We ran PBEsol on Pt4Ag7 [Cm] and found that its volume per atom is 15.9 Å3/atom.

When Al5Se8 [F-43m] is calculated with r2SCAN+rVV10, the volume per atom is 21.6 Å3/atom.